First-principles data

| Formula | Space group | Case | Method | Remark | Result |
|---|---|---|---|---|---|
| Sr2HfSnO6 | I4/m | -2% uniaxial strain along [110] | r²SCAN | doubtful | harmonic average of the effective mass of holes over crystal directions 1.980 m0 |
| ZnIn2Se4 | Ama2 | - | r²SCAN | - | harmonic average of the effective mass of holes over crystal directions 0.332 m0 |
| CaSi$_6$N$_8$ | Imm2, No. 44 | - | GGA-PBE | - | harmonic average of the effective mass of holes over crystal directions 1.542 m0 |
| Al$_2$CS | P3m1, No. 156 | -2.4% biaxial strain in the (11-20) plane | GGA-PBE | doubtful | harmonic average of the effective mass of holes over crystal directions 0.539 m0 |
| RbLiF$_2$ | C2/c, No. 15 | - | PBE+D3(BJ) | doubtful | harmonic average of the effective mass of holes over crystal directions 6.258 m0 |
| Al2SiO5 | Pnnm | -0.75% biaxial strain in the (001) plane | GGA-PBE | - | harmonic average of the effective mass of holes over crystal directions 3.209 m0; strain energy per atom 1.191 meV/atom; average in-plane stress (σ$_{xx}$ + σ$_{yy}$)/2 (tensile > 0) -2.000 GPa |
| Ag$_5$Ti$_2$F$_{13}$ | C2/m, No. 12 | +1% biaxial strain in the (001) plane | RPBE | doubtful | harmonic average of the effective mass of holes over crystal directions 4.591 m0 |
| LuF3 | P-3c1 | +3.6% uniaxial strain along [0001], other dimensions held | GGA-PBEsol | doubtful | harmonic average of the effective mass of holes over crystal directions 2.977 m0; strain energy per atom 9.428 meV/atom |
| Ba2PbAs2 | Cmc21 | - | r²SCAN | - | harmonic average of the effective mass of holes over crystal directions 0.295 m0 |
| Sr$_2$HfTiO$_6$ | Amm2, No. 38 | -0.75% biaxial strain in the (001) plane | GGA-PBE | doubtful | harmonic average of the effective mass of holes over crystal directions 1.301 m0 |
| vacancy-ordered double perovskite Cs$_2$TiCl$_6$ | - | - | GGA-PBEsol | doubtful | harmonic average of the effective mass of holes over crystal directions 1.889 m0 |
| Ag2ZnHgAs2S6 | P1 | - | DFT-LDA | - | harmonic average of the effective mass of holes over crystal directions 0.599 m0 |
| CaFCl | P4/nmm, No. 129 | - | GGA-PBE | doubtful | harmonic average of the effective mass of holes over crystal directions 1.841 m0 |
| HfTiO$_4$ | I4$_1$md, No. 109 | +2.25% biaxial strain in the (001) plane | GGA-PBEsol | - | harmonic average of the effective mass of holes over crystal directions 3.487 m0; strain energy per atom 12.34 meV/atom; average in-plane stress (σ$_{xx}$ + σ$_{yy}$)/2 (tensile > 0) 7.697 GPa |
| HfZr$_2$TiO$_8$ | I$\bar{4}$2m, No. 121 | +0.5% uniaxial strain along [110] | GGA-PBEsol | - | harmonic average of the effective mass of holes over crystal directions 1.585 m0; strain energy per atom -0.023 meV/atom; uniaxial stress (+ tensile, − compressive) -0.162 GPa |
| Zn$_2$GeO$_3$ | P3m1, No. 156 | - | DFT-LDA | - | harmonic average of the effective mass of holes over crystal directions 1.557 m0 |